Calculated properties

[r2SCAN meta-GGA] CdBa3Si2O8 (P-3m1): electron effective mass in the ab plane = 0.44 mₑ, effective mass of electrons along the crystallographic c axis = 0.56 mₑ
[r2SCAN meta-GGA] NdAgSn (P63mc): ε″ (interband, 0.5 eV) = 2.3, ε″ (interband, 0.75 eV) = 13, ε″ (interband, 1 eV) = 18, ε″ (interband, 1.25 eV) = 17, ε″ (interband, 1.5 eV) = 18, ε″ (interband, 2 eV) = 26
[r2SCAN meta-GGA] La3InB (Pm-3m): atomic volume = 30.6 A^3/atom
[HSE06 hybrid DFT] CoGeTe (Pbca): calculated band gap = 0.79 eV; vs measured: band gap 0.6 eV (orthorhombic, approximate)
[r2SCAN+U] MoCsP2O7 (P2_1/c): calculated lowest direct bandgap = 4.37 eV
[r2SCAN meta-GGA] nickel titanium sulfide NiTi2S4 (C2/m): average Bader charge of Ni = 0.69 e, average Bader charge of Ti = 1.73 e, average Bader charge of S = -1.04 e
[r2SCAN+rVV10] C19H18N2 (P-1): atomic volume = 9.1 A^3/atom
[r2SCAN+U] actinium iron plutonium oxide Ac2FePuO8 (P-1): μ0M = 0.25 T